When ordered CdSi0.5Ge0.5P0.5As1.5 [P1, #1] is calculated with vdW-DF3-opt2, the formation enthalpy is -0.08 eV atom⁻¹.

When ordered ScTiSi0.25Ge0.75 [I4mm, #107] is calculated with WC (remark: doubtful: it includes the strain energy of another functional's geometry), the formation enthalpy is -0.77 eV atom⁻¹.